CsAsO$_3$ (space group P2$_1$/c) by r²SCAN → field gradient Vzz (Cs) 3.13 ×10²¹ V/m², field gradient's asymmetry (Cs) 0.48, quadrupole coupling size (Cs) 0.259 MHz, highest NQR line (Cs) 0.054 MHz, field gradient Vzz (As) -18.2 ×10²¹ V/m², field gradient's asymmetry (As) 0.56
Bi$_2$BeFr$_4$ (space group R$\bar{3}$m) by r2SCAN+rVV10 → field gradient Vzz (Be) -1.05 ×10²¹ V/m², field gradient's asymmetry (Be) 0.00, quadrupole coupling size (Be) 1.34 MHz, highest NQR line (Be) 0.671 MHz, field gradient Vzz (Bi) -6.83 ×10²¹ V/m², field gradient's asymmetry (Bi) 0.00
Bi$_3$NaO$_4$Br$_2$ (space group Amm2) by r²SCAN → field gradient Vzz (Na) 0.78 ×10²¹ V/m², field gradient's asymmetry (Na) 0.09, quadrupole coupling size (Na) 1.95 MHz, highest NQR line (Na) 0.978 MHz, field gradient Vzz (O) -6.86 ×10²¹ V/m², field gradient's asymmetry (O) 0.27
FePO4 (space group P6422) by r2SCAN+U → field gradient Vzz (Fe) 3.80 ×10²¹ V/m², field gradient's asymmetry (Fe) 0.50, field gradient Vzz (P) 0.37 ×10²¹ V/m², field gradient's asymmetry (P) 0.75, field gradient Vzz (O) 10.4 ×10²¹ V/m², field gradient's asymmetry (O) 0.06
Sn$_3$CoAg$_2$Se$_8$ (space group R$\bar{3}$m) by r²SCAN → field gradient Vzz (Sn) -3.89 ×10²¹ V/m², field gradient's asymmetry (Sn) 0.62
RuNiCsBr$_6$ (space group P312) by r2SCAN+U+rVV10 → field gradient Vzz (Br) -28.7 ×10²¹ V/m², field gradient's asymmetry (Br) 0.85, quadrupole coupling size (Br) 214 MHz, highest NQR line (Br) 119 MHz
IrAcSbO (space group P4/nmm) by r²SCAN → field gradient Vzz (Ac) 12.4 ×10²¹ V/m², field gradient's asymmetry (Ac) 0.00, field gradient Vzz (Sb) -10.4 ×10²¹ V/m², field gradient's asymmetry (Sb) 0.00, quadrupole coupling size (Sb) 137 MHz, highest NQR line (Sb) 41.0 MHz
C30H28N2S16 (space group P-1) by r2SCAN+rVV10 → field gradient Vzz (N) -9.74 ×10²¹ V/m², field gradient's asymmetry (N) 0.26, quadrupole coupling size (N) 4.81 MHz, highest NQR line (N) 3.92 MHz
CuNa$_2$F$_5$ (space group Imm2) by r²SCAN → field gradient Vzz (Na) -0.75 ×10²¹ V/m², field gradient's asymmetry (Na) 0.71, quadrupole coupling size (Na) 1.90 MHz, highest NQR line (Na) 1.03 MHz, field gradient Vzz (Cu) 8.49 ×10²¹ V/m², field gradient's asymmetry (Cu) 0.37
CrFeCoO$_4$ (space group P4$_1$22) by r2SCAN+U → field gradient Vzz (Cr) -0.78 ×10²¹ V/m², field gradient's asymmetry (Cr) 0.35, quadrupole coupling size (Cr) 2.83 MHz, highest NQR line (Cr) 1.44 MHz
C$_{12}$H$_{22}$N$_2$O$_3$S (space group Pc) by r2SCAN+rVV10 → field gradient Vzz (S) -1.69 ×10²¹ V/m², field gradient's asymmetry (S) 0.58, quadrupole coupling size (S) 2.83 MHz, highest NQR line (S) 1.49 MHz
Au$_4$CoSc$_5$ (space group P4/mmm) by r²SCAN → field gradient Vzz (Co) 1.41 ×10²¹ V/m², field gradient's asymmetry (Co) 0.00, quadrupole coupling size (Co) 14.3 MHz, highest NQR line (Co) 3.07 MHz